Simulation summary

| crystal | symmetry | case | method | remark | ΔHf [eV atom⁻¹] |
|---|---|---|---|---|---|
| MoSe₂Te₂W | No. 187 | - | PET-OMat-S+D3(BJ) (machine-learned potential) | - | -0.36 |
| Cd₄SeTe₃ | No. 156 | - | SevenNet-l3i5 (machine-learned potential) | - | -0.50 |
| Mo₂Se₆Zr | - | sheet | r2SCAN | doubtful: it includes the strain energy of another functional's geometry | -0.86 |
| As₃Cd₄Cs | No. 123 | - | PET-MAD-S 1.6 (machine-learned potential) | - | -0.37 |